DFT results

SrCa3Te4 in Cmmm by r2SCAN+rVV10 => Sr root mean square displacement (1D RMSD) at 298 K 0.104 Å, Ca root mean square displacement (1D RMSD) at 298 K 0.110 Å, Te root mean square displacement (1D RMSD) at 298 K 0.101 Å
MgSrAsF in P4/nmm, No. 129 by r2SCAN meta-GGA => Sr root mean square displacement (1D RMSD) at 298 K 0.100 Å, Mg root mean square displacement (1D RMSD) at 298 K 0.096 Å, As root mean square displacement (1D RMSD) at 298 K 0.091 Å, F root mean square displacement (1D RMSD) at 298 K 0.106 Å
Ca3In2As4 in Pnnm by r2SCAN+rVV10 => Ca root mean square displacement (1D RMSD) at 298 K 0.111 Å, In root mean square displacement (1D RMSD) at 298 K 0.097 Å, As root mean square displacement (1D RMSD) at 298 K 0.095 Å
TlSbTeSe in R3m, No. 160 by r2SCAN+rVV10 => Tl root mean square displacement (1D RMSD) at 298 K 0.152 Å, Sb root mean square displacement (1D RMSD) at 298 K 0.142 Å, Te root mean square displacement (1D RMSD) at 298 K 0.108 Å, Se root mean square displacement (1D RMSD) at 298 K 0.122 Å
La2OSe2 in Pnma, No. 62 by r2SCAN+rVV10 => La root mean square displacement (1D RMSD) at 298 K 0.090 Å, O root mean square displacement (1D RMSD) at 298 K 0.092 Å, Se root mean square displacement (1D RMSD) at 298 K 0.100 Å
EuB2O4 in Pbcn, No. 60 by r2SCAN meta-GGA => Eu root mean square displacement (1D RMSD) at 298 K 0.089 Å, B root mean square displacement (1D RMSD) at 298 K 0.093 Å, O root mean square displacement (1D RMSD) at 298 K 0.112 Å
La2NTeF in I-4m2, No. 119 by r2SCAN meta-GGA => La root mean square displacement (1D RMSD) at 298 K 0.086 Å, N root mean square displacement (1D RMSD) at 298 K 0.088 Å, Te root mean square displacement (1D RMSD) at 298 K 0.103 Å, F root mean square displacement (1D RMSD) at 298 K 0.094 Å
Cr5RbS8 in C2/m, No. 12 by r2SCAN meta-GGA => Rb root mean square displacement (1D RMSD) at 298 K 0.166 Å, Cr root mean square displacement (1D RMSD) at 298 K 0.075 Å, S root mean square displacement (1D RMSD) at 298 K 0.079 Å